Simulation summary

Bi4As2S3 (P-3m1, trigonal), Li in an interstitial position / the study of a defect (r²SCAN+rVV10, against HSE06's band edges) / ΔE_f of the defect at midgap under optimal growth conditions for its formation 0.01 eV / formation energy of the interstitial with the Fermi level at midgap, referenced to the pure element -1.98 eV
wurtzite BeO (P6_3mc, hexagonal), H in an interstitial position / the study of a defect (r²SCAN, against HSE06's band edges) / ΔE_f of the defect at midgap under optimal growth conditions for its formation 3.98 eV
LaYO4 (Cm, monoclinic), Na-on-Y substitution / the study of a defect (r²SCAN, against HSE06's band edges, with one trapped carrier's self-interaction removed) / ΔE_f of the defect at midgap under optimal growth conditions for its formation -1.22 eV
BaSr3O4 (Pm-3m), Li on Sr's site / the study of a defect (r²SCAN, against HSE06's band edges, with one trapped carrier's self-interaction removed) / ΔE_f of the defect at midgap under optimal growth conditions for its formation 0.09 eV / defect formation energy at mid-gap on the lowest-energy site under the most favorable growth conditions 0.09 eV
ordered AgAlSe0.5S1.5 (C2, monoclinic), Zn-on-Al substitution / the study of a defect (r²SCAN, against HSE06's band edges) / ΔE_f of the defect at midgap under optimal growth conditions for its formation 0.40 eV
2H-WSe2 (P6_3/mmc, hexagonal), C-on-Se substitution / the study of a defect (r²SCAN+rVV10, against HSE06's band edges) / ΔE_f of the defect at midgap under optimal growth conditions for its formation 2.45 eV
ordered Hf0.5Ti0.5O2 (P-1, triclinic), Sc in an interstitial position / the study of a defect (r²SCAN, against HSE06's band edges) / ΔE_f of the defect at midgap under optimal growth conditions for its formation 0.10 eV / formation energy of the interstitial with the Fermi level at midgap, referenced to the pure element -3.57 eV
SnV4O12 (C2), Cr on Sn's site / the study of a defect (r²SCAN, against HSE06's band edges) / ΔE_f of the defect at midgap under optimal growth conditions for its formation 0.94 eV
ordered Ta0.5Nb0.5O2 (C2/m, monoclinic), H in an interstitial position / the study of a defect (r²SCAN, against HSE06's band edges) / ΔE_f of the defect at midgap under optimal growth conditions for its formation 1.35 eV
ordered Sb2Se1.5S1.5 (Pmc2_1, orthorhombic), P-on-Se substitution / the study of a defect (r²SCAN+rVV10, against HSE06's band edges) / ΔE_f of the defect at midgap under optimal growth conditions for its formation 0.64 eV
CuAu-I ordered In0.5Ga0.5As, Fe-on-In substitution / the study of a defect (r²SCAN+rVV10, against HSE06's band edges) / ΔE_f of the defect at midgap under optimal growth conditions for its formation 0.95 eV
tetragonal TiZn2O4, antisite Ti on the Zn sublattice / the study of a defect (r²SCAN, against HSE06's band edges, with one trapped carrier's self-interaction removed) / ΔE_f of the defect at midgap under optimal growth conditions for its formation -1.94 eV
InCdPS (R3m, rhombohedral), antisite P on the S sublattice / the study of a defect (r²SCAN+rVV10, against HSE06's band edges) / ΔE_f of the defect at midgap under optimal growth conditions for its formation 0.59 eV
Hf3Sr2O8 (C2/m, monoclinic), Li in an interstitial position / the study of a defect (r²SCAN, against HSE06's band edges, with one trapped carrier's self-interaction removed) / ΔE_f of the defect at midgap under optimal growth conditions for its formation -1.04 eV / formation energy of the interstitial with the Fermi level at midgap, referenced to the pure element -1.53 eV
Ca6Si2O (P2_1/c, monoclinic), Na in an interstitial position / the study of a defect (r²SCAN, against HSE06's band edges) / ΔE_f of the defect at midgap under optimal growth conditions for its formation 2.39 eV / formation energy of the interstitial with the Fermi level at midgap, referenced to the pure element 2.39 eV
chalcopyrite InCuSe2 (I-42d, tetragonal), Pt in an interstitial position / the study of a defect (r²SCAN, against HSE06's band edges) / ΔE_f of the defect at midgap under optimal growth conditions for its formation 1.79 eV / formation energy of the interstitial with the Fermi level at midgap, referenced to the pure element 1.51 eV